DFT results

formula	case	functional	remark	adsorption energy of the intact molecule, negative when bound [eV]
(2×2)-O/Ru(0001) with 1/4 ML of O at hcp sites	MoCl5 adsorbed, 1.01 nm² cell	r2SCAN+rVV10	not checked against measurements	-4.25
W(110) surface covered by half a monolayer of oxygen on triply coordinated sites in a (2×1) pattern	HfCl4 adsorbed on a full inhibitor layer of aniline (bound by aniline → C6H6N* + ½ H2; 3.5 per nm²), 1.70 nm² cell	rev-vdW-DF2//r2SCAN+rVV10	not checked against measurements	-0.33
amorphous SiO$_{2}$ with 4.1 OH/nm²	bis(ethylcyclopentadienyl)ruthenium adsorbed on a full inhibitor layer of octylphosphonic acid (bound by OctPO3H2 + OH* → PC8H18O3* + H2O; 4.1 per nm²), less one molecule per cell,, 1.45 nm² cell	r2SCAN+rVV10	not checked against measurements; one patch of a glass that a learned potential made; the reference layer relaxed to a lower form; the slab has a lower form	-0.74
bare amorphous HfO$_{2}$ surface	bis(ethylcyclopentadienyl)ruthenium adsorbed, 1.19 nm² cell	ωB97M-V//r2SCAN+rVV10	not checked against measurements; crowded by its periodic images; one patch of a glass that a learned potential made	-1.56
clean copper (111) surface	trichloro(cyclopentadienyl)hafnium adsorbed on a full inhibitor layer of acetic acid (bound by AcOH → C2H3O2* + ½ H2; 6.7 per nm²), 1.48 nm² cell	optB88-vdW//r2SCAN+rVV10	not checked against measurements	-0.55
Co(0001) with 1 ML of H in fcc hollow sites	MoF6 adsorbed, 0.84 nm² cell	optB88-vdW//r2SCAN+rVV10	not checked against measurements; crowded by its periodic images; the adsorbed molecule is an ion	-0.63
clean rhodium (111) surface	MoCl5 adsorbed on a full inhibitor layer of (dimethylamino)trimethylsilane (bound by SiMe3(NMe2) → SiC5H14N* + ½ H2; 2.0 per nm²), less one molecule per cell,, 0.99 nm² cell	rev-vdW-DF2//r2SCAN+rVV10	not checked against measurements; its electronic state is in doubt; r2SCAN+rVV10's magnetism here may be an artefact	-3.83
H/Ge(100)-(2×1) at one H per dimer atom	bis(ethylcyclopentadienyl)ruthenium adsorbed, 1.28 nm² cell	r2SCAN+rVV10	not checked against measurements	-0.66
amorphous Al$_{2}$O$_{3}$ with 7.2 OH/nm²	WOCl4 adsorbed on a full inhibitor layer of (dimethylamino)trimethylsilane (bound by SiMe3(NMe2) + H* → SiC3H9* + C2H7N; 2.7 per nm²), 1.11 nm² cell	r2SCAN+rVV10	not checked against measurements; one patch of a glass that a learned potential made; the slab has a lower form	-0.70
O-terminated TiN(111) with 1 ML O on the sites of the next N layer and H on 1/3 of the O atoms	bis(ethylbenzene)molybdenum adsorbed, 1.62 nm² cell	r2SCAN+rVV10	not checked against measurements	-1.35
clean molybdenum (110) surface	MoF6 adsorbed on a full inhibitor layer of aniline (bound by aniline → C6H6N* + ½ H2; 2.6 per nm²), 1.54 nm² cell	rev-vdW-DF2//r2SCAN+rVV10	not checked against measurements; the adsorbed precursor is ionized, so this holds only at about one per cell	-1.71
Si(100)-(2×1) surface with one OH and one H per dimer and all OH groups aligned on one side of the row	HfCl4 adsorbed on a full inhibitor layer of (dimethylamino)trimethylsilane (bound by SiMe3(NMe2) + H* → SiC3H9* + C2H7N; 3.4 per nm²), less one molecule per cell,, 1.18 nm² cell	r2SCAN+rVV10	not checked against measurements	-0.99
wurtzite CoO(0001) with 5.7 bridging OH per nm² (a model of cobalt's native oxide)	tetrakis(dimethylamido)hafnium adsorbed on a full inhibitor layer of (dimethylamino)trimethylsilane (bound by SiMe3(NMe2) + H* → SiC3H9* + C2H7N; 2.8 per nm²), less one molecule per cell,, 1.40 nm² cell	optB88-vdW//r2SCAN+rVV10	not checked against measurements; this method nearly closes the oxide's gap	-0.67
Cu2O(100) with 5.6 bridging OH per nm² (a model of copper's native oxide)	HfCl4 adsorbed on a full inhibitor layer of acetic acid (bound by AcOH + OH* → C2H3O2* + H2O; 5.6 per nm²), 1.43 nm² cell	rev-vdW-DF2//r2SCAN+rVV10	not checked against measurements	-1.35
hydroxylated (0001) surface of hexagonal La$_{2}$O$_{3}$ with 10.0 OH groups per nm²	Mo(CO)6 adsorbed, 1.20 nm² cell	rev-vdW-DF2//r2SCAN+rVV10	not checked against measurements; a lower, reacted state exists; the slab has a lower form; the surface has many forms, and lower ones may exist	-0.38
a-Si$_{3}$N$_{4}$ with 4.3 NH$_{2}$/nm² and 4.3 NH/nm²	(cyclopentadienyl)tris(dimethylamido)hafnium adsorbed on a full inhibitor layer of octylphosphonic acid (bound by OctPO3H2 + NH2* → PC8H18O3* + NH3; 4.3 per nm²), less one molecule per cell,, 1.16 nm² cell	HSE06-D3(BJ)//r2SCAN+rVV10	not checked against measurements; one patch of a glass that a learned potential made; the reference layer relaxed to a lower form; the slab has a lower form	-0.69